r²SCAN predicts that C on B's site next to Mg on B's site in BN in F-43m (in its lowest form at each charge) (remark: not checked against measurements) has a minimum principal component of the elastic dipole tensor, charge state +1, Fermi level at the valence band maximum (positive for expansion) of 17.2 eV, an intermediate principal value of the elastic dipole tensor (positive = expansive) for charge state +1, Fermi level at the VBM of 22.1 eV and a largest eigenvalue of the defect force-dipole tensor at charge +1, with the Fermi level at the valence band edge (positive when the defect expands the lattice) of 24.3 eV.
HSE predicts that the vacancy-Ca pair (V_N–Ca_Ga) in wurtzite gallium(III) nitride (in its lowest form at each charge) (remark: not checked against measurements) has a minimum principal component of the elastic dipole tensor, charge state +2, Fermi level at the valence band maximum (positive for expansion) of 12.6 eV, an intermediate principal value of the elastic dipole tensor (positive = expansive) for charge state +2, Fermi level at the VBM of 21.1 eV and a largest eigenvalue of the defect force-dipole tensor at charge +2, with the Fermi level at the valence band edge (positive when the defect expands the lattice) of 22.2 eV.
HSE predicts that interstitial Cr in CaF2 in Fm-3m (in the lowest form on its migration path) (remark: the supercell may bias an open shell's anisotropy; not checked against measurements) has a minimum principal component of the elastic dipole tensor, charge state +3, Fermi level at the valence band maximum (positive for expansion) of 14.6 eV, an intermediate principal value of the elastic dipole tensor (positive = expansive) for charge state +3, Fermi level at the VBM of 19.6 eV and a largest eigenvalue of the defect force-dipole tensor at charge +3, with the Fermi level at the valence band edge (positive when the defect expands the lattice) of 23.1 eV.
GGA-PBEsol gives S on P's site next to a vacancy of P in zinc-blende GaP in F-43m (in the lowest form on its migration path) (remark: a rival form or path lies close; not checked against measurements) a minimum principal component of the elastic dipole tensor, charge state -2, Fermi level at the valence band maximum (positive for expansion) of -18.2 eV, an intermediate principal value of the elastic dipole tensor (positive = expansive) for charge state -2, Fermi level at the VBM of -2.0 eV and a largest eigenvalue of the defect force-dipole tensor at charge -2, with the Fermi level at the valence band edge (positive when the defect expands the lattice) of 1.0 eV.
r²SCAN gives the vacancy-Be pair (V_As–Be_Al) in zinc blende aluminum arsenide in F-43m (in its lowest form at each charge) (remark: not checked against measurements) a minimum principal component of the elastic dipole tensor, charge state +2, Fermi level at the valence band maximum (positive for expansion) of 2.8 eV, an intermediate principal value of the elastic dipole tensor (positive = expansive) for charge state +2, Fermi level at the VBM of 2.8 eV and a largest eigenvalue of the defect force-dipole tensor at charge +2, with the Fermi level at the valence band edge (positive when the defect expands the lattice) of 4.0 eV.
DD-r²SCAN gives a vacancy of Cd in zinc-blende CdTe in F-43m (in its lowest form at each charge) (remark: not checked against measurements) a lowest principal elastic dipole moment at charge 0 (positive sign: defect expands the lattice) of -5.1 eV, a second-largest principal component of the elastic dipole tensor for charge state 0 (positive if the defect expands the lattice) of -1.3 eV and a P1 in the 0 charge state (elastic dipole principal values ordered P1 ≥ P2 ≥ P3, positive for dilatation of the crystal) of 0.4 eV.
DD-r²SCAN gives the vacancy-Al pair (V_C–Al_Si) in 3C-silicon carbide (in its lowest form at each charge) (remark: not checked against measurements) a minimum principal component of the elastic dipole tensor, charge state +1, Fermi level at the valence band maximum (positive for expansion) of 0.6 eV, an intermediate principal value of the elastic dipole tensor (positive = expansive) for charge state +1, Fermi level at the VBM of 3.3 eV and a largest eigenvalue of the defect force-dipole tensor at charge +1, with the Fermi level at the valence band edge (positive when the defect expands the lattice) of 3.3 eV.
DD-r²SCAN gives the Ge-Al pair (Ge_Zr–Al_Zr) in monoclinic zirconium oxide in P2_1/c (in its lowest form at each charge) (remark: not checked against measurements) a minimum principal component of the elastic dipole tensor, charge state -1, Fermi level at the valence band maximum (positive for expansion) of -21.9 eV, an intermediate principal value of the elastic dipole tensor (positive = expansive) for charge state -1, Fermi level at the VBM of -8.8 eV and a largest eigenvalue of the defect force-dipole tensor at charge -1, with the Fermi level at the valence band edge (positive when the defect expands the lattice) of 1.0 eV.
r²SCAN gives the vacancy-Mn pair (V_Ti–Mn_Ti) in hexagonal close-packed titanium (in the lowest form on its migration path) (remark: a rival form or path lies close; the same calculation in PBEsol missed its lab check) a lowest eigenvalue of the elastic dipole tensor (positive for lattice expansion) of -6.2 eV, an intermediate principal elastic dipole component (sign convention: positive = expansive) of -5.8 eV and an elastic dipole tensor, max. principal value (> 0 for expansion) of -4.9 eV.
HSEsol gives the Li-Ca pair (Li_i–Ca_Ga) in monoclinic gallia (in its lowest form at each charge) (remark: the supercell may bias an open shell's anisotropy; not checked against measurements) a minimum principal component of the elastic dipole tensor, charge state +1, Fermi level at the valence band maximum (positive for expansion) of 9.4 eV, an intermediate principal value of the elastic dipole tensor (positive = expansive) for charge state +1, Fermi level at the VBM of 21.7 eV and a largest eigenvalue of the defect force-dipole tensor at charge +1, with the Fermi level at the valence band edge (positive when the defect expands the lattice) of 24.4 eV.
HSE gives the vacancy-Mg pair (V_O–Mg_Sc) in bixbyite scandium(III) oxide (in its lowest form at each charge) (remark: not checked against measurements) a minimum principal component of the elastic dipole tensor, charge state -1, Fermi level at the valence band maximum (positive for expansion) of -1.4 eV, an intermediate principal value of the elastic dipole tensor (positive = expansive) for charge state -1, Fermi level at the VBM of -0.6 eV and a largest eigenvalue of the defect force-dipole tensor at charge -1, with the Fermi level at the valence band edge (positive when the defect expands the lattice) of 0.2 eV.
r²SCAN gives the Cu interstitial (Cu_i) in rutile germanium oxide in P4_2/mnm (in the lowest form on its migration path) (remark: a rival form or path lies close; not checked against measurements) a minimum principal component of the elastic dipole tensor, charge state +1, Fermi level at the valence band maximum (positive for expansion) of 14.9 eV, an intermediate principal value of the elastic dipole tensor (positive = expansive) for charge state +1, Fermi level at the VBM of 17.9 eV and a largest eigenvalue of the defect force-dipole tensor at charge +1, with the Fermi level at the valence band edge (positive when the defect expands the lattice) of 26.8 eV.